Simulation summary

Formula & Symmetry & System & Theory & θ$_D$ from the mean sound velocity [K] \\
\hline
SrSn2Te3 & P-3m1 & - & LDA & 220.0 \\
MgCuGaTe$_3$ & No. 8 & - & r2SCAN & 216.1 \\
GaAl$_4$BAs$_6$ & No. 156 & - & r2SCAN & 404.7 \\
La4ScGa3O12 & P-1 & - & HSE06 & 515.6 \\
ordered Ga$_{0.5}$Al$_{0.5}$As$_{0.5}$Sb$_{0.5}$ & No. 26 & - & PBEsol & 298.3 \\
ZnTiGa2 & P4/mmm & on the lattice of MgTiGa2 & HSE06 & 377.4 \\
BeMg3S4 & I-42m & - & PBEsol & 414.8 \\
Ba$_2$Ag$_2$ZnO$_2$S$_2$ & No. 139 & - & PBEsol & 309.2 \\
Rh4CuNiAl6 & C2/m & - & HSE06 & 485.7 \\
Al$_4$SnSb$_2$Se & No. 121 & - & r2SCAN & 299.1 \\
gallium arsenate & No. 20 & - & r2SCAN & 310.5 \\
ScAuGa & C2/m & - & PET-OMAD-S (machine-learned potential) & 255.4 \\
ordered Si$_{0.5}$Ge$_{0.5}$ & No. 186 & - & PBEsol & 452.4 \\
Nb$_8$Rh & No. 69 & - & r2SCAN & 314.3 \\
CuH$_2$OCl & No. 51 & - & PBEsol & 244.9 \\
Ta$_2$Mn & No. 139 & - & HSE06 & 402.9 \\
Cs$_4$CdAs$_2$ & No. 166 & - & BLYP+D3(BJ) & 109.1 \\
SrIn & No. 194 & - & PBEsol & 165.8 \\
Rh$_2$Sn$_3$Pb & No. 42 & - & PBEsol & 269.0 \\
PtPd2Al & P4/mmm & - & PBEsol & 338.9 \\
Ca2LaPt2PdGe3 & Amm2 & on the lattice of Ca2LaPt2PdSn3 & r2SCAN & 182.4 \\
Mg$_2$AgF$_5$ & No. 63 & - & PBEsol & 364.1 \\
Na2YBiTe4 & P2/m & - & r2SCAN & 194.2 \\
Li$_3$MgRu$_4$Zn$_4$ & No. 8 & - & r2SCAN & 314.6 \\
Cu$_2$Au$_3$Sn & No. 65 & - & HSE12s & 150.3 \\
PbGeSi$_4$N$_8$ & No. 82 & - & GFN1-xTB (tight binding) & 571.1 \\
ordered Cd$_{0.4}$Zn$_{0.6}$S$_{0.4}$Se$_{0.6}$ & No. 44 & - & r2SCAN & 249.3 \\
Ta6V2Pt & Immm & - & PBEsol & 293.1 \\
SnSi3 & P-4m2 & - & r2SCAN & 442.1 \\
Na2SrSe2 & P-3m1 & - & r2SCAN & 266.1 \\
LaIrGaSi & Cmcm & - & r2SCAN & 247.9 \\
Cs3RbPd2H4 & Amm2 & - & PBEsol & 118.7 \\